fluorinated monoclinic ZrO2(-111), with 18.0 F per nm², reaction Zr(SCH3)4* → Zr vacancy + Zr(SCH3)4(g) at a top Zr atom (originally bonded to 6 F; already out on the surface, 6.4 Å from its lattice site), in a rebuilt form of the surface, 1.33 nm² cell; RPBE//r²SCAN+rVV10 (remark: not checked against measurements; a state may be metastable; includes a rearrangement of the surface; the surface has many rebuilt forms, and lower ones may exist; the surface is metastable, as it has a lower form); desorption energy of the etch product 0.41 eV